formula & system & method & remark & result \\
\hline
carbon-doped oxide (SiCOH) with one CH3 per Si (amorphous Si$_{22}$C$_{22}$O$_{33}$H$_{66}$ model) & reaction Si-O + H2 → Si-H + H-O of one molecule with one Si-O bond, at one 1.64 Å bond picked for a low transition state, with the attacked Si bonded to 2 O and 2 C, and the leaving O to 2 Si at an angle of 137° to the bond & r2SCAN+rVV10 & this method missed its lab check on reaction energies; the glass is a bond-switching model & reaction energy (from the free gas and the empty glass, negative if favourable) 1.34 eV \\
bond scission of adsorbed CHCHCHO that gives CHCHCO* and H* on copper (111) & - & rev-vdW-DF2 & not checked against measurements & reaction energy (each species adsorbed separately) 0.50 eV \\